Computed values

Within r²SCAN on HSE06 geometries, a pair made of an oxygen dopant on a carbon site and a titanium dopant on a silicon site in 4H-silicon carbide (4H polytype, charge -1, spin 1/2, on the hexagonal site of C and the quasi-cubic site of Si, about Cs symmetry, nucleus: C with 3 Si at 1.84 to 1.85 Å and 1 Ti at 2.07 Å, 2.07 Å from the atom with the most spin, mean of 2 alike) (remark: in a test radical the isotropic part was over 25% off the all-electron value) is found to have an isotropic HFCC for ¹³C of -7.26 MHz and a dipolar part of the ¹³C hyperfine interaction, (A∥ − A_iso)/2 of -1.22 MHz.

Within DFT-HSE06, a substitutional beryllium dopant in carbon (C) (space group Fd-3m, no. 227) (charge 0, spin 1, about Cs symmetry, nucleus: C with 4 C at 1.54 Å, 4.45 Å from the atom with the most spin, mean of 2 alike) is found to have an isotropic HFCC for ¹³C of 4.25 MHz, a dipolar part of the ¹³C hyperfine interaction, (A∥ − A_iso)/2 of 1.43 MHz, a local spin population from Voronoi analysis of 0.019 electrons, a l = 0 projected spin population in the atom's PAW sphere of 0.002 electrons and a site-projected net spin of p character (PAW sphere) of 0.013 electrons.